Simulation summary

[optB88-vdW] B2 CoAl [Pm3̄m], +2% strain along [001], no Poisson relaxation (remark: doubtful): average band velocity magnitude at EF = 2.793 10⁵ m/s
[PBEsol on HSE06 bands + spin-orbit coupling] zinc-blende SiGe [F-43m], -1% biaxial strain in the (001) plane: mean mobility of electrons over crystal directions at 300 K = 1130 cm²/Vs, average electron mobility in the strained plane at 300 K = 909.1 cm²/Vs, μn (300 K, normal to strain plane) = 1572 cm²/Vs, directionally averaged hole mobility at 300 K = 3312 cm²/Vs, μh (strain-plane average, 300 K) = 3612 cm²/Vs, hole mobility μ⊥ at 300 K (perpendicular to the strain plane) = 2711 cm²/Vs
[PET-OMAD-S (machine-learned potential)] C49 TiSi₂ (remark: without LO-TO splitting): highest Γ-point phonon frequency = 458 cm^-1
[SevenNet-l3i5 (machine-learned potential)] hexagonal ScAuGe [P6₃mc]: E_form = -0.73 eV/atom